DFT results

Calculations on Ti4PdPt3Sn3Si (space group R3m) with AM05 (remark: doubtful: it includes the strain energy of another functional's geometry) yield a formation energy referenced to the P-43m phases of Ti4PdPt3Sn4 and Ti4PdPt3Si4 of 13.62 meV per atom.